Calculated properties

compound  symmetry  system  functional  remark  result
4H-SiC  -  pair made of a scandium-for-silicon substitution and a titanium-for-silicon substitution, 4H polytype, charge 0, spin 1/2, on the quasi-cubic site of Si and the quasi-cubic site of Si, about C1 symmetry, nucleus: C with 4 Si at 1.87 to 1.90 Å, 2.8 Å from the atom with the most spin, the lower in isotropic coupling's size of 2 such  r2SCAN on HSE06 geometries  -  net spin on the atom (in its Voronoi cell) 0.064 electrons
zircon-type HfSiO₄  -  pair made of a lanthanum-for-hafnium substitution and a phosphorus-for-silicon substitution, charge -1, spin 1/2, about C1 symmetry, nucleus: P with 4 O at 1.58 to 1.68 Å, part of the defect and with the most spin  DD-PBE0 on HSE06 geometries  this charge is never the stable one  net spin on the atom (in its Voronoi cell) 0.488 electrons
hexagonal La₂O₃  P3̄m1  pair made of a silicon-for-lanthanum substitution and an oxygen-site vacancy, charge +2, spin 1/2, on the O site with 6 La at a mean 2.73 Å, about Cs symmetry, nucleus: La with 6 O at 2.35 to 2.71 Å, with the most spin  hybrid DFT (HSE06)  -  net spin on the atom (in its Voronoi cell) 0.195 electrons; net s spin on the atom (in its PAW sphere) 0.005 electrons; net p spin on the atom (in its PAW sphere) 0.014 electrons; net d spin on the atom (in its PAW sphere) 0.032 electrons; net f spin on the atom (in its PAW sphere) 0.008 electrons
monoclinic HfO2  P21/c  Sn on Hf's site next to W on Hf's site, charge -2, spin 1, about C1 symmetry, nucleus: Hf with 7 O at 2.06 to 2.26 Å, 3.39 Å from the atom with the most spin  r2SCAN on HSE06 geometries  -  net spin on the atom (in its Voronoi cell) 0.006 electrons
cubic diamond (C)  -  silicon-vacancy complex, charge -1, spin 1/2, about C2h symmetry, nucleus: C with 4 C at 1.52 to 1.56 Å, 1.52 Å from the atom with the most spin, mean of 4 alike  r2SCAN on HSE06 geometries  -  net spin on the atom (in its Voronoi cell) 0.008 electrons
diamond cubic Si  Fd-3m  Au on Si's site next to interstitial Li, charge -1, spin 1/2, about C1 symmetry, nucleus: Si with 3 Si at 2.34 to 2.37 Å, 1 Au at 2.44 Å and 1 Li at 2.71 Å, with the most spin  DD-PBE0 on HSE06 geometries  -  net spin on the atom (in its Voronoi cell) 0.226 electrons
rutile TiO2  P42/mnm  Hg on Ti's site, charge -1, spin 1/2, about Ci symmetry, nucleus: Hg with 6 O at 2.11 to 2.31 Å, part of the defect and with the most spin  DD-PBE0 on HSE06 geometries  this charge is never the stable one  net spin on the atom (in its Voronoi cell) 0.243 electrons
quartz (SiO₂)  P3₂21  pair made of an aluminum-for-silicon substitution and a potassium interstitial, charge +1, spin 1/2, about C1 symmetry, nucleus: Si with 4 O at 1.60 to 1.63 Å, 3.47 Å from the atom with the most spin  PBEsol on HSE06 geometries  HSE06, which gave the structure, may spread the hole too far  net spin on the atom (in its Voronoi cell) 0.000 electrons